Calculated properties

We ran HSE06 on NpInNa2Cl6 (space group R3) and found that its computed electronic band gap is 3.76 eV.
We ran r²SCAN on SnPtPd4 (space group Cmmm) and found that its DOS at the Fermi level is 0.57 per eV per atom.
We ran r²SCAN on U2BiN2 (space group I4/mmm) and found that its D_calc is 12.1 g/cc.
When Fr2SbF8 (space group C2/m) is calculated with r²SCAN, the E_hull is 45 meV atom⁻¹, the D_calc is 4.39 g/cc and the E_form (SOC) is -2.517 eV per atom.
We ran r²SCAN on Ga2NiCoY (space group I-4m2) and found that its Ga NQCC (absolute value) is 17.6 MHz and its highest-frequency Ga NQR line is 8.86 MHz.
We ran r²SCAN+U on UCdNa2Cl8 (space group P2/m) and found that its electron effective mass m* is 23.00 m_e.
When C12H14Br2SiZr (space group C2/c) is calculated with r²SCAN+rVV10 shifted to the HSE06 gap, the refractive index at 8° from [001] at a wavelength of 589 nm is 1.87, the nb(589 nm) is 1.89 and the principal refractive index at 589 nm (axis close to the bc-plane normal) is 1.91.
We ran r²SCAN on RhMnYSi2 (space group I-4m2) and found that its ρλ figure of merit along the worst transport axis is 33.3 ×10⁻¹⁶ Ω m².